| crystal | space group | case | method | result |
|---|---|---|---|---|
| InSbTe3 | R3m, rhombohedral | shear strain of +3% between the [1-100] and [0001] directions | rVV10 | DOS near EF (about ±0.2 eV) 0.163 states/eV per atom; strain energy 0.175 meV/atom; shearing stress 0.051 GPa |
| Cd2ZnSTe2 | Cm, monoclinic | - | PET-OMAD-S (machine-learned potential) | ΔEf -0.5 eV per atom |
| InGa2Al3Sb6 | P3m1, trigonal | - | BEEF-vdW | volume per atom 32 Å³/atom |
| KRb3Tl2I6 | C2, monoclinic | - | DFT (PBEsol) | volume per atom 45 Å³/atom |
| Rb2Ca2AsSb | P4mm | - | SevenNet-0+D3(BJ) (machine-learned potential) | volume per atom 37 Å³/atom |
| Ti6HfAl | P-6m2 | +0.5% biaxial strain in the (0001) plane | r2SCAN+SOC | volume per atom 18 Å³/atom |
| Al2Sn2Se3S | Fmm2, orthorhombic | -1.5% axial strain in the [010] direction | LAK | DOS near EF (about ±0.2 eV) 0.241 states/eV per atom |
| RhCu2Al | P4/mmm | - | MS2 | DOS near EF (about ±0.2 eV) 0.271 states/eV per atom; Fermi velocity averaged over the Fermi surface 6.607 10⁵ m/s |
| ZnHgO2 | C2/c, monoclinic | biaxially strained by -3% in the (001) plane | DFT (r2SCAN) | softest optical mode frequency at q = 0 (negative if unstable) 42.95 cm⁻¹ |
| Na3LiCl3Br | P4/mmm | - | HSE06+BSE | EB of the lowest-lying direct exciton 0.787 eV; optical gap (lowest bright exciton) 5.569 eV; n(589 nm) with excitonic effects 1.810 |
| In4Al3P4As3 | R3m, rhombohedral | - | PET-MAD-S 1.6 (machine-learned potential) | volume per atom 24 Å³/atom |
| KGaPH | P3m1, trigonal | - | DFT (LDA) | ΔEf -0.5 eV per atom |